DFT results

Crystal  System  Functional  Remark  log10(θ) at adsorption-desorption equilibrium for the intact molecule, 250 °C, reactions ignored
amorphous SiO2 film surface with an areal OH density of 4.1/nm²  pivalic acid adsorbed, supercell area 1.45 nm², p_gas = 10 Pa  transition-state theory on HSE06-D3(BJ)//r2SCAN+rVV10  not checked against measurements; one patch of a glass that a learned potential made; the slab has a lower form  -2.2
amorphous Si3N4 surface with 4.3 NH2 nm⁻² and 4.3 NH nm⁻²  bis(ethylcyclopentadienyl)ruthenium adsorbed on a full inhibitor layer of CF3COOH (bound by CF3COOH + NH2* → C2O2F3* + NH3; 3.4 per nm²), less one molecule per cell,, supercell area 1.16 nm², p_gas = 10 Pa  transition-state theory on r2SCAN+rVV10  not checked against measurements; one patch of a glass that a learned potential made; the slab has a lower form; with estimated vibrations  -6.4
bare tungsten(110)  tetrakis(ethylmethylamido)hafnium adsorbed on a full inhibitor layer of butanal (bound by butanal → C4H7O* + ½ H2; 4.0 per nm²), less one molecule per cell,, supercell area 1.48 nm², p_gas = 10 Pa  transition-state theory on rev-vdW-DF2//r2SCAN+rVV10  not checked against measurements; with estimated vibrations  -8.6
bare ruthenium(0001)  methoxo(methyl)bis(methylcyclopentadienyl)hafnium adsorbed on a full inhibitor layer of bis(dimethylamino)dimethylsilane (bound by SiMe2(NMe2)2 → SiC6H17N2* + ½ H2; 1.9 per nm²), supercell area 1.57 nm², p_gas = 10 Pa  transition-state theory on rev-vdW-DF2//r2SCAN+rVV10  not checked against measurements; with estimated vibrations  -9.0